First-principles data

[r2SCAN meta-GGA] Zn4AgTi [#123]: resistivity–mean free path product along the worst axis = 24.8 ×10⁻¹⁶ Ω m²
[r2SCAN meta-GGA] Hg3Ca5 [#140]: resistivity–mean free path product along the worst axis = 25.5 ×10⁻¹⁶ Ω m²